First-principles data

* OH-terminated amorphous HfO2 (6.7 OH nm⁻²), tris(methylcyclopentadienyl)yttrium adsorbed, 1.19 nm² cell: transition-state theory on HSE06-D3(BJ)//r2SCAN+rVV10 (remark: not checked against measurements; crowded by its periodic images; one patch of a glass that a learned potential made) Arrhenius activation energy of molecular desorption at 250 °C 1.60 eV, log10(k_des/s⁻¹) for molecular desorption at 150 °C 0.6, log10(k_des/s⁻¹) for molecular desorption at 250 °C 4.3, log10(k_des/s⁻¹) for molecular desorption at 350 °C 6.7, log10(k_des/s⁻¹) for molecular desorption at 450 °C 8.5